First-principles data

B3LYP-D4/C-PCM predicts that the second intermediate of Si-O bond breaking in the aqueous etching of SiO₂ by HF (modeled with the SiF₃-OSiH₃ cluster) (6 further explicit waters, etchant at 1 mol/L, associative path; at this point: adduct) has a silicon–oxygen separation along the bond to the leaving group of 1.786 angstrom.

rev-vdW-DF2 predicts that HI adsorbed on Mo(110) with a precoverage of 12.5 CO nm⁻² (1.12 nm² cell) has an I-H bond length of the adsorbed species of 1.63 angstrom.

rev-vdW-DF2 predicts that subsurface N_i below the stepped Rh(211) surface (the most weakly bound atom of an adsorbed layer of 9.9 N atoms/nm² (7 per cell), with the others left on the surface, most stable site up to 2.15 Å deep) (remark: a whole plane shifted sideways, so it may depend on the slab's size) has a height of the nitrogen atom over the uppermost atoms of the pristine surface of -1.62 angstrom, a N–Rh nearest-neighbour distance of 1.93 angstrom, a distance from N to its nearest N neighbor in the adlayer of 2.75 angstrom and a Bader charge on N of -0.70 e.

optB88-vdW//rev-vdW-DF2 gives the splitting of surface-bound SiH₃Cl into adsorbed SiH₃ and one chlorine adatom on the silicon-terminated (101̄2) face of TaSi₂ precovered with 7.9 bromine atoms per square nanometer (1.53 nm² cell) (remark: the same calculation in rev-vdW-DF2 missed its lab check on clean surfaces' barriers; the layer has a lower arrangement that the search missed; the surface itself rearranges; the layer rearranges into a higher form than its reference, and a lower one may exist; may include a further rebuilding of the surface; it binds differently on the clean surface) a transition-state destabilization relative to the clean surface, both energies referenced to the gas (positive = less stable) of 2.26 eV.